Computed values

Within optB88-vdW on rev-vdW-DF2 geometries, an ordered monolayer of the amine C6H7N (R-NH2 → RNH2*, R = phenyl) on clean Ta(110) (2-molecule cell, 3.72 molecules/nm²) (remark: this kind of calculation missed its lab check; such changes were mostly too negative; noisy by about 0.05 eV; a ring has leant over, and binds through its carbons) is found to have a work-function modification Δϕ due to the coating of -2.05 eV.

An ordered monolayer of the phosphonic acid C6H2F5O3P (R-PO(OH)2 → RPO3H* + H*, R = pentafluorophenyl, H* on a surface anion) on adsorbate-free rutile-type SnO2(110) (2-molecule cell, 3.11 molecules/nm²) was studied in r²SCAN+rVV10 on rev-vdW-DF2 geometries (remark: this kind of calculation missed its lab check; sensitive to the slab's thickness; such changes were mostly too negative; protons moved, so the layer isn't quite the equation's product), where its work function shift ΔΦ on coating (vacuum-level step, excluding band bending) equals -0.13 eV.

Within BEEF-vdW on rev-vdW-DF2 geometries, an ordered monolayer of the thiol C10H5F17S (R-SH → RS* + H*, R = 1H,1H,2H,2H-perfluorodecyl, H* on a surface anion) on clean hexagonal La2O3(0001) slab (2-molecule cell, 2.99 molecules/nm²) (remark: this kind of calculation missed its lab check; such changes were mostly too negative; includes a rearrangement of the surface) is found to have a work function shift ΔΦ on coating (vacuum-level step, excluding band bending) of 1.28 eV.